DFT results

Formula, Symmetry, System, Functional, Remark, Result
MgO, Fm-3m, "recoiling O atom, bonded to 6 Mg, 184-atom cell at 0 K, kicked about 3° off [110], 44° from pointing at a bonded neighbour, on a line that passes 0.2 Å from the O atom 3.0 Å ahead, one trajectory after a recoil of 20.6 eV", RPBE on r²SCAN geometries, not checked against measurements, maximum potential energy along the trajectory relative to the perfect crystal 16.05 eV
cubic elemental silicon, "Fd-3m, #227", "Si recoil, E_PKA = 24.8 eV, one run, T = 0 K, 144 atoms, CN = 4 (Si), initial velocity along [0.33 0.32 1], 30° off the PKA→bonded neighbor vector, impact parameter b = 1.2 Å to Si 2.0 Å ahead", r²SCAN molecular dynamics, -, "PE at 37.28 fs, referenced to the perfect lattice 12.09 eV; PE at 54.95 fs, referenced to the perfect lattice 15.93 eV; PE at 84.78 fs, referenced to the perfect lattice 20.42 eV"
trisilicon tetranitride, -, "Si recoil, structure: β-Si3N4, coordination: 4 N, cell: 182 atoms, temperature: 0 K, knock-on direction: approx. 3° off one of its bond axes heading toward that neighbor, angle from direction to a bonded neighbor: 3°, angle to c axis: 90°, impact parameter: 0.1 Å to N 1.7 Å ahead, recoil energy: 22.6 eV, one trajectory", RPBE on r²SCAN geometries, not checked against measurements, maximum potential energy along the trajectory relative to the perfect crystal 15.48 eV
aluminum(III) oxide, -, "Al recoil, corundum, CN = 6 (O), 190 atoms, 0 K, one run with E_PKA = 39.1 eV, direction [0.57 0.43 -1 -0.31], 3° off a PKA-to-ligand vector, impact parameter b = 0.1 Å to O 1.9 Å ahead", DFT-r2SCAN, not checked against measurements, maximum potential energy along the trajectory relative to the perfect crystal 26.93 eV
cubic gallium monoarsenide, "F-43m, #216", "As recoil, PKA bonded to 4 Ga, 144-atom supercell, T = 0 K, recoil about 3° off [-1-1-1] and 3° from the direction to a bonded neighbor, impact parameter 0.1 Å with the Ga atom 2.5 Å ahead, single trajectory at a PKA energy of 10.9 eV", r²SCAN molecular dynamics, -, "PE at 61.81 fs, referenced to the perfect lattice 3.86 eV; PE at 89.45 fs, referenced to the perfect lattice 7.04 eV; PE at 136.28 fs, referenced to the perfect lattice 7.43 eV; PE at 203.78 fs, referenced to the perfect lattice 8.80 eV; PE at 301.28 fs, referenced to the perfect lattice 7.03 eV; PE at 451.28 fs, referenced to the perfect lattice 7.58 eV"
cubic ordered Si0.5Ge0.5, "F-43m, #216", "Si recoil, E_PKA = 20.6 eV, one run, T = 0 K, 144 atoms, CN = 4 (Ge), initial velocity along [-1 -0.72 0.65], 11° off the PKA→bonded neighbor vector, impact parameter b = 0.5 Å to Ge 2.4 Å ahead", HSE06 on r²SCAN geometries, not checked against measurements, maximum potential energy along the trajectory relative to the perfect crystal 16.84 eV
Ge, Fd-3m, "recoiling Ge atom, bonded to 4 Ge, 144-atom cell at 0 K, kicked along [0.69 1 -0.38], 54° from pointing at a bonded neighbour, on a line that passes 1.3 Å from the Ge atom 4.5 Å ahead, one trajectory after a recoil of 27.1 eV", HSE06 on r²SCAN geometries, not checked against measurements, maximum potential energy along the trajectory relative to the perfect crystal 21.45 eV
silicon(IV) oxide, -, "Si recoil, α-quartz structure, bonded to 4 O, 180-atom cell at 0 K, kicked about 3° off the line of one of its bonds, away from that neighbour, 66° from pointing at a bonded neighbour, 68° from the c axis, on a line that passes 1.4 Å from the Si atom 4.7 Å ahead, one trajectory after a recoil of 39.1 eV", RPBE on r²SCAN geometries, not checked against measurements, maximum potential energy along the trajectory relative to the perfect crystal 30.34 eV
cubic carborundum, "F-43m, #216", "C recoil, PKA coordinated by 4 Si, 184-atom supercell, 0 K, recoil about 3° off [100] and 52° from the direction to a bonded neighbor, impact parameter 0.2 Å with the C atom 4.3 Å ahead, single trajectory, PKA energy 18.8 eV", r²SCAN molecular dynamics, -, "PE at 23.91 fs, referenced to the perfect lattice 15.60 eV; PE at 37.59 fs, referenced to the perfect lattice 15.65 eV; PE at 53.7 fs, referenced to the perfect lattice 16.72 eV; PE at 82.95 fs, referenced to the perfect lattice 14.86 eV; PE at 120.18 fs, referenced to the perfect lattice 15.63 eV; PE at 181.91 fs, referenced to the perfect lattice 15.17 eV"